crystal & system & functional & remark & result \\
\hline
amorphous Ga-Zn mixed oxide with a molar Ga-to-Zn ratio of 1:2 & Zn atom (bonded to 3 O at 1.88 to 1.95 Å), defect-free, quenched sample 4 & HSE06 on r2SCAN geometries & such values missed their lab check; a learned potential made the glass & quadrupole coupling C_Q of ⁶⁷Zn 52.7 MHz \\
amorphous In-Ga-Zn-O (In:Ga:Zn = 2:1:2) & Zn atom (bonded to 4 O; 2.62 Å from the defect) at an O vacancy with one H 2.3 Å away (charge -1; as H on metal; the missing O was bonded to 2 In and 1 Zn; the metals nearest to the vacant site are In at 1.6 Å, In at 1.8 Å, Zn at 2.3 Å, Zn at 2.8 Å and Zn at 3.3 Å) & HSE06 on r2SCAN geometries & such values missed their lab check; a learned potential made the glass; metals trap two of the electrons, and in HSE06 such forms are almost never as stable as charge +1 & quadrupole coupling C_Q of ⁶⁷Zn -14.4 MHz \\
amorphous In-Zn mixed oxide with a molar In-to-Zn ratio of 1:2 & Zn atom (bonded to 4 O; 3.47 Å from the defect) at an O vacancy with two H 4.3 Å away (charge 0; as two H on metals; the missing O was bonded to 4 In; the metals nearest to the vacant site are In at 2.2 Å, In at 2.7 Å, In at 2.7 Å, In at 2.9 Å and Zn at 3.0 Å) & HSE06 on r2SCAN geometries & such values missed their lab check; a learned potential made the glass; includes a lasting rearrangement of the glass & quadrupole coupling C_Q of ⁶⁷Zn 24.9 MHz \\
amorphous In-Zn mixed oxide with a molar In-to-Zn ratio of 1:3 & Zn atom (bonded to 4 O; 3.09 Å from the defect) at interstitial H (charge +1; as a hydroxyl; nearest metals Zn at 2.2 Å, Zn at 2.5 Å, In at 2.7 Å, In at 2.8 Å and Zn at 2.8 Å) & LAK on r2SCAN geometries & such values missed their lab check; a learned potential made the glass & quadrupole coupling C_Q of ⁶⁷Zn -18.9 MHz \\
amorphous Ga-Zn oxide (Ga:Zn = 1:5) & Zn atom (bonded to 4 O; 3.92 Å from the defect) at an O vacancy (charge +2; the missing O was bonded to 4 Zn; nearest metals Zn at 1.9 Å, Zn at 2.0 Å, Zn at 2.3 Å, Zn at 2.4 Å and Ga at 2.9 Å) & LAK on r2SCAN geometries & such values missed their lab check; a learned potential made the glass; the sign means little, as η is near 1 & quadrupole coupling C_Q of ⁶⁷Zn -13.7 MHz \\
amorphous In-Ga-Zn-O (In:Ga:Zn = 1:1:2) & Zn atom (bonded to 4 O; 3.25 Å from the defect) at interstitial H (charge -1; as a hydroxyl; nearest metals Ga at 2.3 Å, Ga at 2.4 Å, In at 2.8 Å, In at 2.8 Å and Zn at 2.9 Å) & LAK on r2SCAN geometries & such values missed their lab check; a learned potential made the glass; it may ionize in a larger cell; metals trap two of the electrons, and in HSE06 such forms are almost never as stable as charge +1; includes a lasting rearrangement of the glass & quadrupole coupling C_Q of ⁶⁷Zn 12.0 MHz \\
amorphous In-Ga-Zn-O (In:Ga:Zn = 1:1:4) & Zn atom (bonded to 4 O; 3.41 Å from the defect) at an O vacancy holding one H (charge -1; as H on metal; the missing O was bonded to 2 Ga and 2 Zn; nearest metals Zn at 1.3 Å, Ga at 1.9 Å, Ga at 2.4 Å, Zn at 2.5 Å and Zn at 2.9 Å) & DFT (r2SCAN) & such values missed their lab check; a learned potential made the glass; metals trap two of the electrons, and in HSE06 such forms are almost never as stable as charge +1 & quadrupole coupling C_Q of ⁶⁷Zn -9.2 MHz; field-gradient asymmetry η 0.58 \\
amorphous In-Zn mixed oxide with a molar In-to-Zn ratio of 5:1 & Zn atom (bonded to 4 O; to 5 O without the defect; 3.29 Å from the defect) at interstitial H (charge -1; as H on metal; nearest metals In at 1.8 Å, Zn at 1.9 Å, In at 2.8 Å, Zn at 2.9 Å and In at 2.9 Å) & LAK on r2SCAN geometries & such values missed their lab check; a learned potential made the glass; usually not the lowest form at this charge & quadrupole coupling C_Q of ⁶⁷Zn -16.9 MHz \\
amorphous In-Ga-Zn-O (In:Ga:Zn = 5:1:3) & Zn atom (bonded to 5 O; 3.29 Å from the defect) at an O vacancy holding one H (charge +1; as H on metal; the missing O was bonded to 2 In and 2 Zn; nearest metals Zn at 1.9 Å, Zn at 2.0 Å, In at 2.2 Å, In at 2.4 Å and Ga at 3.3 Å) & DFT (r2SCAN) & such values missed their lab check; a learned potential made the glass & quadrupole coupling C_Q of ⁶⁷Zn -17.5 MHz; field-gradient asymmetry η 0.72 \\
amorphous In-Zn mixed oxide with a molar In-to-Zn ratio of 1:5 & Zn atom (bonded to 4 O; 3.58 Å from the defect) at interstitial H (charge -1; as H on metal; nearest metals Zn at 1.7 Å, In at 1.9 Å, In at 2.8 Å, Zn at 2.8 Å and Zn at 2.9 Å) & HSE06 on r2SCAN geometries & such values missed their lab check; a learned potential made the glass; usually not the lowest form at this charge & quadrupole coupling C_Q of ⁶⁷Zn 12.9 MHz \\
amorphous Ga-Zn mixed oxide with a molar Ga-to-Zn ratio of 1:1 & Zn atom (bonded to 5 O; 2.49 Å from the defect) at interstitial H (charge -1; as a hydroxyl; nearest metals Ga at 2.4 Å, Zn at 2.5 Å, Zn at 2.5 Å, Ga at 2.8 Å and Ga at 3.0 Å) & DFT (r2SCAN) & such values missed their lab check; a learned potential made the glass; metals trap two of the electrons; the sign means little, as η is near 1 & quadrupole coupling C_Q of ⁶⁷Zn 13.7 MHz; field-gradient asymmetry η 0.94 \\
amorphous In-Ga-Zn-O (In:Ga:Zn = 2:1:3) & Zn atom (bonded to 4 O; 3.47 Å from the defect) at an O vacancy (charge +2; the missing O was bonded to 2 In and 2 Zn; nearest metals Zn at 2.1 Å, In at 2.3 Å, In at 2.3 Å, Zn at 2.4 Å and Zn at 3.5 Å) & HSE06 on r2SCAN geometries & such values missed their lab check; a learned potential made the glass & quadrupole coupling C_Q of ⁶⁷Zn 34.1 MHz \\
amorphous In-Ga-Zn oxide (In:Ga:Zn = 3:2:1) & Zn atom (bonded to 4 O; to 5 O without the defect; 2.32 Å from the defect) at an O vacancy (charge 0; the missing O was bonded to 1 Ga and 3 Zn; nearest metals Zn at 1.6 Å, Ga at 1.7 Å, Zn at 2.3 Å, Zn at 2.5 Å and In at 3.2 Å) & HSE06 on r2SCAN geometries & such values missed their lab check; a learned potential made the glass & quadrupole coupling C_Q of ⁶⁷Zn 32.4 MHz \\
amorphous In-Ga-Zn-O (In:Ga:Zn = 1:2:1) & Zn atom (neighbours O at 1.92, 1.93 and 1.94 Å; H at 1.76 Å; nearest metal Zn at 3.12 Å; 1.76 Å from the defect) at an O vacancy holding two H (charge +2; as one H on metal and a hydroxyl; the missing O was bonded to 2 In, 1 Ga and 1 Zn; nearest metals Zn at 2.0 Å, In at 2.2 Å, In at 2.3 Å, Ga at 2.5 Å and In at 3.4 Å) & HSE06 on r2SCAN geometries & such values missed their lab check; a learned potential made the glass & quadrupole coupling C_Q of ⁶⁷Zn 18.4 MHz; field-gradient asymmetry η 0.50 \\
low-density amorphous structure of InGaZnO4 at 4.75 grams per cubic centimetre & Zn atom (neighbours O at 1.86, 1.93, 2.05 and 2.08 Å; nearest metal In at 2.84 Å; 2.71 Å from the defect) at an O vacancy (charge +2; the missing O was bonded to 2 Ga and 2 Zn; nearest metals Ga at 1.7 Å, Zn at 2.1 Å, Ga at 2.5 Å, Zn at 2.7 Å and Ga at 3.1 Å) & HSE06 on r2SCAN geometries & such values missed their lab check; a learned potential made the glass; includes a lasting rearrangement of the glass & quadrupole coupling C_Q of ⁶⁷Zn -27.5 MHz; field-gradient asymmetry η 0.64 \\
amorphous In-Ga-Zn-O (In:Ga:Zn = 1:3:2) & Zn atom (bonded to 4 O; 3.57 Å from the defect) at interstitial H (charge -1; as H on metal; nearest metals Zn at 1.8 Å, In at 2.0 Å, Zn at 2.0 Å, Ga at 3.1 Å and Zn at 3.6 Å) & DFT (r2SCAN) & such values missed their lab check; a learned potential made the glass; usually not the lowest form at this charge; includes a lasting rearrangement of the glass & quadrupole coupling C_Q of ⁶⁷Zn 26.3 MHz; field-gradient asymmetry η 0.35 \\
amorphous In-Ga-Zn-O (In:Ga:Zn = 2:3:1) & Zn atom (bonded to 4 O at 1.90 to 2.14 Å), defect-free, quenched sample 5 & HSE06 on r2SCAN geometries & such values missed their lab check; a learned potential made the glass & quadrupole coupling C_Q of ⁶⁷Zn -34.2 MHz \\
amorphous In-Ga-Zn oxide (In:Ga:Zn = 3:1:1) & Zn atom (bonded to 4 O; 3.91 Å from the defect) at an O vacancy (charge 0; the missing O was bonded to 3 In and 1 Zn; nearest metals In at 2.0 Å, In at 2.1 Å, Zn at 2.5 Å, In at 2.7 Å and Zn at 2.9 Å) & HSE06 on r2SCAN geometries & such values missed their lab check; a learned potential made the glass; it may ionize in a larger cell & quadrupole coupling C_Q of ⁶⁷Zn 15.7 MHz \\
amorphous In-Zn mixed oxide with a molar In-to-Zn ratio of 2:1 & Zn atom (bonded to 4 O; 3.76 Å from the defect) at an O vacancy with one H 2.5 Å away (charge -1; as H on metal; the missing O was bonded to 4 In; the metals nearest to the vacant site are In at 1.6 Å, In at 1.9 Å, In at 2.4 Å, In at 2.6 Å and Zn at 3.6 Å) & LAK on r2SCAN geometries & such values missed their lab check; a learned potential made the glass; it may ionize in a larger cell; metals trap two of the electrons, and in HSE06 such forms are almost never as stable as charge +1 & quadrupole coupling C_Q of ⁶⁷Zn 24.9 MHz \\
amorphous In-Ga-Zn oxide (In:Ga:Zn = 1:3:6) & Zn atom (bonded to 4 O; 2.47 Å from the defect) at an O vacancy (charge +2; the missing O was bonded to 1 Ga and 2 Zn; nearest metals Zn at 1.8 Å, Ga at 2.4 Å, Zn at 2.5 Å, Zn at 2.7 Å and Ga at 2.8 Å) & DFT (r2SCAN) & such values missed their lab check; a learned potential made the glass; includes a lasting rearrangement of the glass & quadrupole coupling C_Q of ⁶⁷Zn -30.2 MHz; field-gradient asymmetry η 0.58 \\
amorphous In-Zn mixed oxide with a molar In-to-Zn ratio of 1:1 & Zn atom (neighbours O at 1.87, 1.93 and 2.15 Å; H at 1.54 Å; nearest metal Zn at 2.83 Å; 1.54 Å from the defect) at an O vacancy with one H 3.6 Å away (charge -1; as H on metal; the missing O was bonded to 1 In and 3 Zn; the metals nearest to the vacant site are In at 2.0 Å, Zn at 2.1 Å, In at 2.4 Å, In at 2.6 Å and Zn at 3.1 Å) & LAK on r2SCAN geometries & such values missed their lab check; a learned potential made the glass; it may ionize in a larger cell; metals trap two of the electrons, and in HSE06 such forms are almost never as stable as charge +1 & quadrupole coupling C_Q of ⁶⁷Zn 37.2 MHz; field-gradient asymmetry η 0.59 \\
amorphous In-Ga-Zn-O (In:Ga:Zn = 2:1:1) & Zn atom (bonded to 5 O at 1.96 to 2.32 Å), defect-free, quenched sample 8 & DFT (r2SCAN) & such values missed their lab check; a learned potential made the glass & quadrupole coupling C_Q of ⁶⁷Zn 29.6 MHz; field-gradient asymmetry η 0.46 \\
amorphous In-Ga-Zn-O (In:Ga:Zn = 5:1:6) & Zn atom (bonded to 4 O; 2.88 Å from the defect) at an O vacancy (charge +2; the missing O was bonded to 2 In and 2 Zn; nearest metals In at 2.2 Å, Zn at 2.5 Å, Zn at 2.5 Å, Zn at 2.9 Å and Zn at 3.2 Å) & DFT (r2SCAN) & such values missed their lab check; a learned potential made the glass; includes a lasting rearrangement of the glass & quadrupole coupling C_Q of ⁶⁷Zn -13.7 MHz; field-gradient asymmetry η 0.27 \\
amorphous Ga-Zn oxide (Ga:Zn = 2:1) & Zn atom (bonded to 4 O at 1.95 to 2.09 Å), defect-free, quenched sample 5 & DFT (r2SCAN) & such values missed their lab check; a learned potential made the glass & quadrupole coupling C_Q of ⁶⁷Zn 21.8 MHz; field-gradient asymmetry η 0.26 \\